compound	space group	case	theory	remark	substitution energy E_sub [eV]
Li3CuCl4	R3m, #160	oxygen at the chlorine position (O_Cl) (site 4 of 4), 1 out of 16	r²SCAN+rVV10	-	0.92
Na2LiTaS4	P-42m, #111	tungsten at the tantalum position (W_Ta), 1 out of 4	DFT (LDA)	doubtful: it includes the strain energy of another functional's geometry	2.49
cubic spinel ZnGa2O4	-	niobium at the zinc position (Nb_Zn), 1 out of 4	WC	doubtful: it includes the strain energy of another functional's geometry	2.17
CaAg6Ga4	P-6m2, #187	platinum at the silver position (Pt_Ag) (10-fold site), 1 out of 18	PET-OMAD-S (machine-learned potential)	-	-1.12
Hf6O	C2/m, #12	sulfur at the oxygen position (S_O), 1 out of 4	MACE-MPA-0 (machine-learned potential)	-	3.76
BaZn3P3	Pm-3n, #223	cadmium at the zinc position (Cd_Zn), 1 out of 12	r²SCAN+SOC	doubtful: it includes the strain energy of another functional's geometry	0.61
Ca2Cu4SiGe	P-3m1, #164	zinc at the copper position (Zn_Cu) (next to 3 Cu and 3 Si), 1 out of 16	r²SCAN+SOC	doubtful: it includes the strain energy of another functional's geometry	0.14
Ba2AgZn4Al3	P-4m2, #115	lead at the silver position (Pb_Ag), 1 out of 4	DFT-HSE06	-	-0.39
Nb4SiC2	Cmcm	Sb substituting for Si, 1 in 6	MACE-MPA-0 (machine-learned potential)	-	1.46
In2AlAs3	Pm, #6	tin at the aluminum position (Sn_Al) (site 1 of 2), 1 out of 4	PET-OMat-S (machine-learned potential)	-	0.92
MnFeCo2Ni4	P-4m2, #115	copper at the manganese position (Cu_Mn), 1 out of 4	DFT-r2SCAN	-	1.00
LaPtAl	Pnma, #62	iridium at the platinum position (Ir_Pt), 1 out of 8	PET-OMat-S (machine-learned potential)	-	0.57
Sr3V2O8	R-3m	Bi substituting for V, 1 in 4	WC	doubtful: it includes the strain energy of another functional's geometry	9.14
CdZn3Si2O8	Imm2, #44	germanium at the silicon position (Ge_Si), 1 out of 4	DFT-PBEsol	-	2.69
chalcopyrite ZnSnAs2	-	vanadium at the zinc position, 1 out of 8	DFT-r2SCAN	-	0.85
La4PoTe3	Pm-3m, #221	tin at the polonium position (Sn_Po), 1 out of 4	DFT-PBEsol	doubtful	0.62
KLi3Ta4O12	Im-3, #204	nitrogen at the oxygen position (N_O), 1 out of 24	DFT-HSE06	doubtful: it includes the strain energy of another functional's geometry	5.45
Pd2InGa	P4/mmm, #123	tin at the indium position (Sn_In), 1 out of 8	DFT-PBEsol	-	0.16
BaLaAgS3	Cmcm, #63	chlorine at the sulfur position (Cl_S) (5-fold site), 1 out of 18	DFT-PBEsol	-	0.26
RbCoF3	P4/mmm, #123	iron at the cobalt position (Fe_Co), 1 out of 6	DFT-PBEsol	-	-0.88
SnSi3C2Ge2	P3m1, #156	indium at the silicon position (In_Si) (next to 3 C and 1 Ge), 1 out of 12	SevenNet-0 (machine-learned potential)	-	-0.14
W2TiMoTe8	Pmm2	In substituting for Ti, 1 in 4	DFT-r2SCAN	doubtful: it includes the strain energy of another functional's geometry	3.10
Zr4InN3	P63/mmc, #194	oxygen at the nitrogen position (O_N) (site 2 of 2), 1 out of 18	DFT-PBEsol	-	-1.02
Ta3NbMoS10	Cm	Se substituting for S (site 7 of 10), 1 in 30	r²SCAN+D3(BJ)	-	0.55